DFT results

HSE06 predicts that a vacancy of Hf in monoclinic HfO2 [P21/c] (net spin 1 μB at charge +1 and 0 μB at charge 0) (remark: the same atoms are lower as another defect; from an extrapolated curve; such values missed their lab check) has a relaxation energy (charge +1, from the geometry of charge 0) of 1.11 eV and a Huang Rhys factor (charge +1, from the geometry of charge 0) of 33. optB88-vdW//r²SCAN+rVV10 gives the reaction Ru(chd)(CO)3 → Ru(chd)(CO)2* + CO (Ru(chd)(CO)3 = tricarbonyl(1,3-cyclohexadiene)ruthenium) at a full inhibitor layer of bis(dimethylamino)dimethylsilane (bound by SiMe2(NMe2)2 + H* → SiC4H12N* + C2H7N; 0.7 per nm²) on amorphous SiO₂ with a methylated surface, used as a model of SiOCH, having 2.8 Si-CH₃ and 1.4 OH per square nanometer (1.45 nm² cell) (remark: not checked against measurements; one patch of a glass that a learned potential made; the slab may have a lower form) a reaction energy (from the separated reactants to the separated products) of 1.22 eV. HSE06 + one-dimensional multiphonon theory predicts that the complex formed by a Ga vacancy defect and an As-for-N substitution in α-GaN (net spin 1 μB at charge -2 and 0 μB at charge -3) (remark: such values missed their lab check badly, and real capture can be far faster) has a direct multiphonon capture cross-section at 300 K (electron capture at charge -2) of 2.3e-19 cm², a direct multiphonon capture cross-section at 150 K (electron capture at charge -2) of 2.6e-20 cm², a direct multiphonon capture cross-section at 450 K (electron capture at charge -2) of 6.2e-19 cm², a direct multiphonon capture coefficient at 300 K (electron capture at charge -2) of 6e-12 cm³/s and an activation energy of the capture cross-section near 300 K (electron capture at charge -2) of 0.07 eV. rev-vdW-DF2 with HSE06 band edges predicts that a Hf-for-Cd substitution in hexagonal CdSe (with the pure elements as reservoirs) (remark: not checked against measurements) has a formation energy with Fermi level in mid gap of -1.25 eV and a most stable charge with Fermi level in mid gap of 2 e.